Computed values

PBE run on Co2NiSi6 (P-3m1), under biaxial strain of +2.4% in the (11-20) plane finished: (11-20) out-of-plane strain = -1.834 %
MACE-MPA-0 (machine-learned potential) run on NbReS4, sheet finished: minimum optical phonon frequency ω_min at the Γ point (imaginary modes negative) = 109.8 cm-1
PBEsol run on Mg3Hg3Zn2Se8 (Cmm2), in the unit cell of Cd3Hg3Zn2Se8 finished: θD from the mean sound velocity = 199.0 K
GW (G₀W₀@PBE) run on AlCl3 (R-3c) finished: calculated bandgap energy = 5.40 eV